* BiO6SbSr in P312, trigonal: optPBE-vdW cell volume per atom 16 Å³ per atom
* ordered Mg0.75Zn0.25Au in P4/mmm, tetragonal: PET-MAD-S 1.6 (machine-learned potential) cell volume per atom 17 Å³ per atom
* Hg2Ge2P3Sb in C2: HSEsol cell volume per atom 24 Å³ per atom
* Al4As7In3 in R3m, rhombohedral: PET-OMAD-S (machine-learned potential) cell volume per atom 25 Å³ per atom